B31 MnP; r2SCAN; mean Bader effective charge Q$_{B}$ of Mn 0.71 e; mean Bader effective charge Q$_{B}$ of P -0.71 e
Nb$_{6}$CoRu (Pm$\bar{3}$); r2SCAN; mean Bader effective charge Q$_{B}$ of Nb 0.49 e; mean Bader effective charge Q$_{B}$ of Co -1.16 e; mean Bader effective charge Q$_{B}$ of Ru -1.78 e
GeVSe3 (P-1); r2SCAN+rVV10; mean Bader effective charge Q$_{B}$ of Ge 0.75 e; mean Bader effective charge Q$_{B}$ of V 1.41 e; mean Bader effective charge Q$_{B}$ of Se -0.72 e
NbCo$_{4}$In (F$\bar{4}$3m); r2SCAN; mean Bader effective charge Q$_{B}$ of Nb 1.07 e; mean Bader effective charge Q$_{B}$ of Co -0.32 e; mean Bader effective charge Q$_{B}$ of In 0.22 e
PbCrO(BO$_{3}$) (Pnma); r2SCAN+U; mean Bader effective charge Q$_{B}$ of Pb 1.37 e; mean Bader effective charge Q$_{B}$ of Cr 1.90 e; mean Bader effective charge Q$_{B}$ of B 2.40 e; mean Bader effective charge Q$_{B}$ of O -1.42 e
L12 NbRu$_{3}$; r2SCAN; mean Bader effective charge Q$_{B}$ of Nb 1.35 e; mean Bader effective charge Q$_{B}$ of Ru -0.45 e
SrIrAgGe (P4/nmm); r2SCAN; mean Bader effective charge Q$_{B}$ of Sr 1.40 e; mean Bader effective charge Q$_{B}$ of Ir -0.82 e; mean Bader effective charge Q$_{B}$ of Ag -0.46 e; mean Bader effective charge Q$_{B}$ of Ge -0.12 e
TlFeC$_{3}$O$_{4}$N (P2$_{1}$3); r2SCAN; mean Bader effective charge Q$_{B}$ of Tl 0.77 e; mean Bader effective charge Q$_{B}$ of Fe 0.82 e; mean Bader effective charge Q$_{B}$ of C 0.89 e; mean Bader effective charge Q$_{B}$ of O -1.04 e; mean Bader effective charge Q$_{B}$ of N -0.12 e
Sr2ZnTiS5 (Cmc21); r2SCAN; mean Bader effective charge Q$_{B}$ of Sr 1.54 e; mean Bader effective charge Q$_{B}$ of Zn 0.92 e; mean Bader effective charge Q$_{B}$ of Ti 1.90 e; mean Bader effective charge Q$_{B}$ of S -1.18 e
Pt$_{2}$Te$_{3}$Se (C2/m); r2SCAN+rVV10; mean Bader effective charge Q$_{B}$ of Pt -0.31 e; mean Bader effective charge Q$_{B}$ of Te 0.28 e; mean Bader effective charge Q$_{B}$ of Se -0.21 e
HfMoAl (Amm2); r2SCAN; mean Bader effective charge Q$_{B}$ of Hf 1.24 e; mean Bader effective charge Q$_{B}$ of Mo -1.53 e; mean Bader effective charge Q$_{B}$ of Al 0.29 e
Cu$_{4}$SeS$_{3}$ (Pmn2$_{1}$); r2SCAN; mean Bader effective charge Q$_{B}$ of Cu 0.62 e; mean Bader effective charge Q$_{B}$ of Se -0.45 e; mean Bader effective charge Q$_{B}$ of S -0.67 e